Simulation summary

Within PBEsol, TiBaAs2O8 in P-3, #147 is found to have a formation energy of -2.08 eV per atom. Within vdW-DF, HgAg2GeS4 in I-42m, #121 is found to have a formation energy of -0.42 eV per atom. Pb2MgSTeSe in Cm was studied in PBEsol, where its formation energy equals -0.67 eV per atom. HgZn3Se2Te2 in Amm2, #38 was studied in HSE06, where its formation energy equals -0.59 eV per atom. HgZn2N6F6 in C2/m, #12 was studied in r2SCAN+rVV10, where its formation energy equals -1.31 eV per atom. Within optB86b-vdW, Co4TaGe5 in P4/mmm, #123 (remark: doubtful: it includes the strain energy of another functional's geometry) is found to have a formation energy of -0.03 eV per atom. Within SevenNet-l3i5+D3(BJ) (machine-learned potential), C6H8Ga2O4 in P-1 is found to have a formation energy of -0.60 eV per atom. Within SevenNet-l3i5 (machine-learned potential), ordered PdSi0.25Ge0.75 in Pmm2, #25 is found to have a formation energy of 0.32 eV per atom.